Computed values

L10 PdNi by HSE06 hybrid DFT → V/N 13.5 Å³/atom
AuSn2Sb (space group R-3m) by PET-OMat-S (machine-learned potential) → elastic stiffness constant C44 41.78 GPa, ν (Hill average) 0.299, v_L (polycrystal) 3.215 km s⁻¹, transverse acoustic velocity v_T in polycrystalline form 1.722 km s⁻¹, Debye temperature (elastic) 192.0 K
krypton (Kr) (space group Pm-3n), external pressure of 1.5 GPa by optPBE-vdW (remark: without LO-TO splitting) → highest phonon wavenumber at q = 0 (without LO–TO splitting) 122 cm⁻¹
Rb2AgSb (space group Cmcm) by MACE-MPA-0 (machine-learned potential) → incompressibility 16 GPa
ordered Ta0.5Nb0.5As (space group Imm2) by DFT (PBEsol) → VRH shear modulus G 98.33 GPa, isotropic Young's modulus in the Voigt–Reuss–Hill (VRH) scheme 250.5 GPa, ν (Hill average) 0.274, v_L (polycrystal) 5.541 km s⁻¹, transverse acoustic velocity v_T in polycrystalline form 3.093 km s⁻¹, Debye temperature (elastic) 397.9 K
4H-carborundum (space group P63mc) by RS-DDH → calculated E_g 3.27 eV; vs observed: band gap = 3.26 eV (4H, indirect)
SrZn2AlSi (space group I4mm) by WC → density of states N(E) averaged over approximately E_F ± 0.2 eV 0.238 states/eV per atom
NbWTa (space group Amm2) by DFT (PBEsol) → E_f -0.05 eV atom⁻¹
ordered Nb0.5Ta0.5Mo2 (space group Cmmm) by DFT (PBEsol) → electrical resistivity at 300 K 4.3 μΩ-cm
In4S4TeSe (space group Imm2) by MACE-MPA-0+D3(BJ) (machine-learned potential) → E_f -0.53 eV atom⁻¹
NbVF6 (space group I4/mmm), +4.5% biaxial strain in the (001) plane, other dimensions held by r2SCAN meta-GGA → calculated E_g 0.68 eV
Al3Ru2 (space group P-3m1) by r2SCAN meta-GGA (remark: without LO-TO splitting) → highest phonon wavenumber at q = 0 (without LO–TO splitting) 371 cm⁻¹